First-principles data

hybrid DFT (HSE06) run on Ca3TaN3 in Cmcm, (001) surface, 10.2 Å film finished: mean NN distance = 2.150 Å, film thickness t from the outermost nuclear positions = 7.724 Å, closest atom–atom distance = 1.927 Å
DFT (r2SCAN) run on MgTiAuAg in F-43m, (110) surface, 4.6 Å film finished: mean NN distance = 2.675 Å, film thickness t from the outermost nuclear positions = 2.696 Å, closest atom–atom distance = 2.584 Å
DFT (r2SCAN) run on Cu4Al in I4/m, #87, (110) face, slab thickness = 12.2 Å finished: mean NN distance = 2.497 Å, film thickness t from the outermost nuclear positions = 11.07 Å, closest atom–atom distance = 2.458 Å
DFT (r2SCAN) run on La2SbO2 in I4/mmm, #139, (101) face, slab thickness = 7.7 Å finished: mean NN distance = 2.393 Å, film thickness t from the outermost nuclear positions = 6.124 Å, closest atom–atom distance = 2.217 Å